Formula; System; Functional; Remark; Difference in gas-referenced transition-state energy between the covered and clean surfaces (covered − clean) [eV]
surface reaction CH₃CH₂OH* → CH₂CH₂OH* + H* over Mo(110) in the presence of 2.3 adsorbed acac groups per nm²; 1.75 nm² cell, acac: acetylacetonate; optB88-vdW//rev-vdW-DF2; "the same calculation in rev-vdW-DF2 missed its lab check on clean surfaces' barriers; the layer has a lower arrangement that the search missed; the clean surface's cell may differ in width"; 0.18
the reaction Ta(CH3)3Cl2* → Ta(CH2)(CH3)2Cl2* + H* on Si-terminated TaSi2(10-12) precovered with 3.9 N(CH3)2 per nm²; 1.53 nm² cell; RPBE//rev-vdW-DF2; "the surface itself rearranges; the layer rearranges into a higher form than its reference, and a lower one may exist; getting through the layer probably has a higher barrier; it binds differently on the clean surface"; 3.20
SiH₃Cl(ads) → SiH₂Cl(ads) + H(ads) on acac-precovered (2.6 nm⁻²) Co/Si-terminated CoSi(100); 1.56 nm² cell, acac: acetylacetonate; RPBE//rev-vdW-DF2; "the barrier may be too high, as the path starts above the reactants' lowest state; the clean surface's cell may differ in width"; 1.30
reaction Ni(CH2CHCH2)(Cp)* → Ni(Cp)* + CH2CHCH2* on Al/Ni-terminated NiAl(110) precovered with 10.7 H per nm²; in-plane cell area 0.94 nm²; r²SCAN+rVV10//rev-vdW-DF2; "the same calculation in rev-vdW-DF2 missed its lab check on clean surfaces' barriers; DFT didn't follow the whole path; the clean surface's value is doubtful"; -0.26